Computed values

SiCl4 adsorbed on TiN(111), with a full layer of F in the places of the next N, coverage 1.08 per nm², intact / r2SCAN+rVV10 (remark: not checked against measurements; an idealized termination) / adsorption energy E_ads (negative = exothermic) -0.39 eV
SiMe3(NEt2) adsorbed on amorphous Al2O3 with 7.2 OH per nm², coverage 0.90 per nm², intact / rev-vdW-DF2//r2SCAN+rVV10 (remark: not checked against measurements; one small patch, and a learned potential made the glass; the surface is metastable, as it has a lower form) / adsorption energy E_ads (negative = exothermic) -1.00 eV
Al(N(CH3)2)Cl2 adsorbed on Al/Co-terminated CoAl(110) / optB88-vdW//rev-vdW-DF2 (remark: the same calculation in rev-vdW-DF2 missed its lab check; some starts fell apart, so it may be short-lived) / E_ads (negative if bound) -2.35 eV / E_form (ref. Al(s), CH4(g), NH3(g), HCl(g), H2(g)) -3.19 eV
H2O adsorbed on Si(100)-(2×1), with one OH and one H on each dimer, and every OH on the same side of the row, coverage 0.85 per nm², intact / RPA+rSE@PBEsol//r2SCAN+rVV10 (remark: not checked against measurements) / adsorption energy E_ads (negative = exothermic) -0.68 eV